Calculated properties

We ran CCSD(T)//PBE0-D3(BJ) on the gas-phase reaction SiHMe(OEt)2 + HF → SiHMeF(OEt) + EtOH (remark: not checked against measurements) and found that its reaction enthalpy at 298 K is -39.1 kJ/mol.
We ran CCSD(T)//PBE0-D3(BJ) on the gas-phase reaction Cu(hfac)(vtms) → Cu(vtms) + hfac (hfac: hexafluoroacetylacetonate, vtms: vinyltrimethylsilane, SiC5H12) (remark: not checked against measurements) and found that its reaction enthalpy at 298 K is 522.6 kJ/mol.
We ran PBE0-D3(BJ) on the gas-phase reaction HMe-amd → CH3NHC(CH3)N + CH3 (HMe-amd: N,N'-dimethylacetamidine) and found that its reaction enthalpy at 298 K is 317.0 kJ/mol and its reaction entropy at 298 K and 1 bar is 169 J/(mol K).
When the gas-phase reaction WO2Cl2 + SiH4 → WO2HCl + SiH3Cl is calculated with ωB97M-V//PBE0-D3(BJ) (remark: not checked against measurements), the reaction enthalpy at 298 K is 35.8 kJ/mol, the Gibbs energy of reaction at 298 K and 1 bar is 29 kJ/mol, the Gibbs energy of reaction at 500 K and 1 bar is 24 kJ/mol and the Gibbs energy of reaction at 700 K and 1 bar is 19 kJ/mol.
When the gas-phase reaction In(iBu)Cl2 → InHCl2 + Me2C=CH2 is calculated with ωB97M(2)//PBE0-D3(BJ) (remark: not checked against measurements), the reaction enthalpy at 298 K is 105.5 kJ/mol.
We ran PW6B95-D3(BJ)//ωB97X-D3(BJ) on the gas-phase ligand exchange CuCl + Al(N(CH3)2)3 → Cu(N(CH3)2) + Al(N(CH3)2)2Cl (remark: not checked against measurements) and found that its reaction enthalpy at 298 K is 66.2 kJ/mol.
When the gas-phase reaction Ru(CH2CHCHCH2)(PhEt) → Ru(CH2CHCHCH2) + PhEt (PhEt: ethylbenzene) is calculated with r2SCAN+rVV10//PBE0-D3(BJ) (remark: not checked against measurements), the reaction enthalpy at 298 K is 322.6 kJ/mol.
When the gas-phase ligand exchange TaI5 + SiH2Cl2 → TaClI4 + SiH2ClI is calculated with PBE0-D3(BJ)//ωB97X-D3(BJ) (remark: not checked against measurements), the reaction enthalpy at 298 K is 1.0 kJ/mol.